DFT results

Crystal & Space group & Case & Theory & Result \\
\hline
Tl2WO4 & P-3m1 & - & r²SCAN+rVV10 & larger of the average electron and hole effective masses 2.26 m_0 \\
CsHTe & P4/nmm, #129 & - & r²SCAN+rVV10 & calculated density 4.31 g/cm^3; E$_{hull}$ (compound itself excluded from the hull) 55 meV per atom; E$_{coh}$ 2.55 eV per atom \\
C54 TiSi2 & Fddd & - & DFT (PBEsol) & total magnetic moment per atom 0.00 μB per atom \\
cesium gold selenide (CsAuSe$_2$) & C2/c, #15 & - & hybrid DFT (HSE06) & calculated E$_g$ 1.61 eV \\
Sb2PoSe2 & R-3m & - & rev-vdW-DF2 & calculated density 6.85 g/cm^3; E$_{hull}$ (compound itself excluded from the hull) 71 meV per atom; density of states at the Fermi energy 0.01 per eV per atom \\
CeCrF6 & R-3 & - & r²SCAN+U & calculated density 5.49 g/cm^3; E$_{hull}$ (compound itself excluded from the hull) 57 meV per atom \\
HfNbCN & P4/mmm, #123 & - & DFT (r2SCAN) & ΔE$_f$ -1.24 eV per atom \\
barium rhenium phosphide (BaRe$_2$P$_2$) & I4/mmm, #139 & - & DFT (PBEsol) & calculated density 9.59 g/cm^3; density of states at the Fermi energy 0.71 per eV per atom \\
potassium calcium rhodium arsenide (KCaRh$_4$As$_4$) & Cmmm, #65 & - & DFT (r2SCAN) & total magnetic moment per atom 0.00 μB per atom \\
potassium tin trichloride & R3c, #161 & - & r²SCAN+rVV10 & calculated density 2.70 g/cm^3; E$_{hull}$ (compound itself excluded from the hull) 47 meV per atom; E$_{coh}$ 3.29 eV per atom \\
Rb3VO4 & I-42m & - & DFT (r2SCAN) & energy separation between the highest and second-highest valence bands at the VBM k-point 0.26 eV; minimum energy separation to the next conduction band for states near the CBM 0.34 eV; minimum splitting between the top two valence bands near the VBM 0.13 eV \\
ordered RaSr$_{0.5}$Ca$_{0.5}$ & P4/mmm, #123 & - & DFT (PBEsol) & total magnetic moment per atom 0.00 μB per atom \\
GaSnO(BO$_3$) & Pmc2$_1$, #26 & - & r²SCAN+rVV10 & mean atomic volume 12.1 Å³/atom \\
Pt2CuGa & Cmmm & - & DFT (r2SCAN) & total magnetic moment per atom 0.00 μB per atom \\
SrPd2Ge2 & I4/mmm & - & DFT (r2SCAN) & calculated density 7.44 g/cm^3; E$_{hull}$ (compound itself excluded from the hull) -30 meV per atom; E$_{coh}$ 4.28 eV per atom; density of states at the Fermi energy 0.53 per eV per atom \\
radium strontium iodide (Ra$_2$SrI$_6$) & Immm, #71 & - & DFT (r2SCAN) & clamped-ion permittivity ε$_∞$ computed with the r2SCAN functional 3.53 \\
lithium niobium tungsten oxide (LiNbWO$_6$) & R3, #146 & - & DFT (r2SCAN) & calculated density 6.01 g/cm^3; E$_{hull}$ (compound itself excluded from the hull) 12 meV per atom; E$_{coh}$ 6.24 eV per atom \\
strontium tin telluride (Sr$_{13}$Sn$_5$Te$_{18}$) & Cm, #8 & gap: HSE06, wavelength: 589, thickness: 500 & an independent-particle absorption spectrum (r²SCAN+rVV10, shifted to HSE06's gap) & calculated optical absorption edge minus bandgap 0.02 eV; 589 nm refractive index 3.90; Δn(589 nm) 1.226 \\
Pb$_5$Te$_3$I$_4$ & P$\bar{1}$, #2 & - & r²SCAN, of the electrons alone & optical anisotropy Δn 0.477; optical refractive index 3.231 \\
ordered HgBr$_{0.5}$Cl$_{0.5}$ & Pnma, #62 & - & DFT (r2SCAN) & mean atomic volume 30.0 Å³/atom \\
lithium calcium nickel hydride (Li$_2$CaNiH$_4$) & I$\bar{4}$2m, #121 & - & DFT (r2SCAN) & frequency of the highest optical mode at q = 0 neglecting LO–TO splitting 1604 cm-1; frequency ω of the phonon with the highest infrared intensity 1591 cm-1; fraction of the total IR intensity in the strongest line 23 %; maximum IR mode intensity 859 km/mol per formula unit; total integrated infrared absorption intensity per unit volume 48.79 km/mol per Å³ \\
YTeBr & Pmmn, #59 & - & r²SCAN+D4 & ΔE$_f$ -1.88 eV per atom \\
LaY3 & Pm-3m & - & PBEsol, Reuss's bound at 300 K & B$_R$ (300 K, PBEsol) 36.9 GPa \\
NiPt$_2$Zn$_3$Sn$_3$ intermetallic & I$\bar{4}$m2, #119 & - & DFT (r2SCAN) & ⟨σ$_{abs}$⟩/V over the 700–1350 nm band for a small sphere in H₂O 2.2 μm² per μm³; ⟨σ$_{abs}$⟩/V over the 400–700 nm band for a small sphere in H₂O 25.4 μm² per μm³ \\